gas-phase dissociative ionization e⁻ + Sn(allyl)Me3 → SnMe3⁺ + allyl + 2 e⁻
functional: CCSD(T)//ωB97X-D3(BJ)
remark: not checked against measurements
thermochemical threshold at 0 K: 8.79 eV